DFT results

Formula	Symmetry	Functional	ΘD (elastic) [K]
Sr3SnSe4	Pm-3m	PET-OMAD-S (machine-learned potential)	246.4